Computed values

According to r2SCAN, Ti substituting for Mo at the coincidence interface of tetragonal MoSi2(110) with Ti-terminated TiN(111) (area per solute 0.71 nm², supercell with 4:9 surface cells, rotation angle 0.1°, in-plane strains in TiN of 0.9% and 0.6%) (remark: not checked against measurements; an idealized interface, with no sites tried inside the TiN; may not be fully relaxed; the conductor would break within itself first) has a free-surface segregation energy from a substitutional site in bulk MoSi2 (negative if bound), solute on the MoSi2 fracture surface of -0.93 eV.